DFT results

CuAu<sub>2</sub>Sr (R-3m), (11-20) face, 11.1 Å slab by HISS (remark: doubtful: it includes the strain energy of another functional's geometry) -> surface formation energy 0.8 J/m²
Mn<sub>12</sub>La (I4/mmm) by DFT-PBEsol (remark: doubtful) -> electronic DOS in a window of about ±0.4 eV centered on the Fermi energy 1.374 states/eV per atom, spin polarization P close to the Fermi level -3.83 %, polycrystalline shear modulus in the Voigt-Reuss-Hill approximation 81.64 GPa, VRH Young's modulus 214.3 GPa, second-order elastic constant C<sub>11</sub> 320.4 GPa, second-order elastic constant C<sub>12</sub> 144.6 GPa
AlWO<sub>4</sub> (C2/m), P<sub>O</sub> defect (site 1 of 3), 12.5% P substitution by DD-RSH-CAM -> calculated highest occupied to lowest unoccupied eigenvalue gap 1.457 eV, total magnetic moment per cell 1 Bohr magnetons, maximum local spin moment 0.223 Bohr magnetons
SrYIr4 (F-43m) by DFT-HSE06 -> electronic DOS in a window of about ±0.4 eV centered on the Fermi energy 0.575 states/eV per atom
WRb<sub>2</sub>ClI<sub>4</sub>Br (I4mm) by DFT-HSE06 (remark: doubtful: it includes the strain energy of another functional's geometry) -> formation energy -1.0 eV/atom
IrCuS<sub>2</sub> (P2/m), (100) face, 5.9 Å slab by MVS -> calculated E<sub>g</sub>^dir 1.181 eV
ordered Mg<sub>0.125</sub>Cd<sub>0.125</sub>Zn<sub>0.75</sub>O (P3m1), Cd<sub>Zn</sub>[0] defect (site 2 of 2), relative to the pure elements, supercell of 32 atoms by DFT-r2SCAN -> formation energy E<sub>f</sub> 1.3 eV
NiV<sub>3</sub>Ta<sub>2</sub> (R-3m), Mo<sub>Ta</sub> defect, 1 out of 8 by DFT-r2SCAN -> electronic DOS in a window of about ±0.4 eV centered on the Fermi energy 1.071 states/eV per atom
Pd<sub>2</sub>CeSi<sub>2</sub> (I4/mmm), (100) face, 6.2 Å slab by DFT-r2SCAN -> electronic DOS in a window of about ±0.2 eV centered on the Fermi energy 0.778 states/eV per atom, spin polarization P close to the Fermi level 16.79 %, maximum local spin moment 1.051 Bohr magnetons
Ga<sub>2</sub>NiCuZr<sub>8</sub> (P422) by DFT-HSE06 -> formation energy -0.3 eV/atom
ordered Y<sub>3</sub>GeSe<sub>1.5</sub>S<sub>0.5</sub> (P-1), V<sub>Y</sub>[0] defect (next to 1 Ge, 2 S and 3 Se), simulation box of 36 atoms by DFT-HSE06 -> electronic DOS in a window of about ±0.4 eV centered on the Fermi energy 0.190 states/eV per atom
TiNbC (R3m), Si substituting for C (site 2 of 2), 1 in 8 by DFT (LDA) (remark: doubtful: it includes the strain energy of another functional's geometry) -> substitution energy E<sub>sub</sub> 2.8 eV
MoCu<sub>2</sub>Se<sub>4</sub> (P-42m) by optPBE-vdW -> reciprocal of the direction-averaged inverse hole effective mass 1.136 m_e
MnAg3S4 (I-42m) by DFT-HSE06 (remark: doubtful: it includes the strain energy of another functional's geometry) -> formation energy -0.1 eV/atom
AlPt<sub>2</sub>Ti (P4/mmm) by DFT-r2SCAN (remark: doubtful) -> unit cell dimension c 7.257 Å
Co<sub>4</sub>Fe (R-3m), (0001) face, 4.0 Å slab by DFT-PBEsol -> electronic DOS in a window of about ±0.2 eV centered on the Fermi energy 1.380 states/eV per atom, spin polarization P close to the Fermi level -81.89 %, maximum local spin moment 2.786 Bohr magnetons